{"formula": "AlCo₂Cu", "sg": "P4/mmm", "xc": "r²SCAN+rVV10", "total magnetic moment per atom [Bohr magnetons per atom]": 0.54}
{"formula": "FeCl3", "sg": "Pm-3m", "case": "at 8 GPa", "xc": "SCAN", "total magnetic moment per atom [Bohr magnetons per atom]": 0.00}
{"formula": "BaSrZr2O6", "sg": "P4/mmm", "case": "-0.75% biaxial strain in the (001) plane", "xc": "PET-OMAD-S+D3(BJ) (machine-learned potential)", "total energy per atom referenced to zero strain [meV atom⁻¹]": 1.923, "average in-plane stress (tensile positive) [GPa]": -2.957}
{"formula": "Al₂GaP₃", "sg": "Cm", "xc": "optB88-vdW", "remark": "doubtful: it includes the strain energy of another functional's geometry", "ΔH_f [eV/atom]": -0.63}